Simulation summary

According to DFT-PBEsol, Y2AgCu [P4/mmm, tetragonal] has a volume of 22 Å³ per atom.

According to PET-OMAD-S (machine-learned potential), NbV2In3 [C2/m] has a volume of 18 Å³ per atom.